Calculated properties

When InSe (phase not stated) is measured, the band gap is 1.26 eV (bulk).
Task: estimate the rSCAN result for InSe (C2/m) (remark: doubtful: the k-points may have missed a band edge, or a crossing of bands).
Answer: calculated band gap 1.51 eV